Computed values

According to DFT-PBEsol, a (110)-oriented slab of radium (about 11 Å thick, with Mo for the outermost Ra) has a mean distance to the nearest neighbour of 3.422 Å, a height between the outermost atoms of 4.605 Å and a distance from a replaced site to the nearest atom of the rest of the film of 3.422 Å.
At the DFT-PBEsol level, the (111) facet of fcc gold (16.5 Å film) shows a mean distance to the nearest neighbour of 2.883 Å, a distance between the film's outermost nuclei of 14.15 Å and a shortest distance between two atoms of 2.881 Å.
According to DFT-PBE, the (100) surface of Zn5S2Se2Te (I-4m2) (4.0 Å film) has a mean distance to the nearest neighbour of 2.357 Å, a distance between the film's outermost nuclei of 3.419 Å and a shortest distance between two atoms of 2.262 Å.
At the DFT-PBEsol level, the (100) surface of Ti3Nb (I4/mmm) (5.9 Å film) shows a mean distance to the nearest neighbour of 2.683 Å, a distance between the film's outermost nuclei of 3.731 Å and a shortest distance between two atoms of 2.662 Å.
According to DFT-PBE, the (100) surface of BiSi2TaO8 (I-4m2) (6.9 Å film) has a mean distance to the nearest neighbour of 1.731 Å, a distance between the film's outermost nuclei of 5.899 Å and a shortest distance between two atoms of 1.603 Å.
At the DFT-PBEsol level, the (11-20) surface of LaTiAl4 (P6/mmm) (8.9 Å film) shows a mean distance to the nearest neighbour of 2.731 Å, a distance between the film's outermost nuclei of 6.806 Å and a shortest distance between two atoms of 2.550 Å.
According to DFT-PBE, the (0001) facet of A-type yttrium oxide (5.9 Å film) has a mean distance to the nearest neighbour of 2.289 Å, a distance between the film's outermost nuclei of 4.250 Å and a shortest distance between two atoms of 2.215 Å.
At the DFT-PBEsol level, a (010)-oriented slab of ordered Hf0.5Zr0.5O2 (about 7 Å thick ({100} on the underlying tetragonal axes), with S for the outermost O) shows a mean distance to the nearest neighbour of 2.178 Å, a height between the outermost atoms of 7.251 Å and a distance from a replaced site to the nearest atom of the rest of the film of 2.494 Å.
At the DFT-PBE level, the (11-20) surface of PtSTe (P3m1) (9.6 Å film) shows a mean distance to the nearest neighbour of 2.446 Å, a distance between the film's outermost nuclei of 8.045 Å and a shortest distance between two atoms of 2.285 Å.
According to DFT-r2SCAN, the (010) surface of monoclinic KO3Cl (P21/m) (11.2 Å film) has a mean distance to the nearest neighbour of 1.735 Å, a distance between the film's outermost nuclei of 10.57 Å and a shortest distance between two atoms of 1.477 Å.
According to DFT (LDA), the (100) facet of LiZrSiP (No. 129) (7.1 Å film) has a mean distance to the nearest neighbour of 2.427 Å, a distance between the film's outermost nuclei of 6.086 Å and a shortest distance between two atoms of 2.359 Å.
According to DFT-PBE, the (100) facet of Fe2CoNi (No. 119) (7.0 Å film) has a mean distance to the nearest neighbour of 2.443 Å, a distance between the film's outermost nuclei of 5.380 Å and a shortest distance between two atoms of 2.402 Å.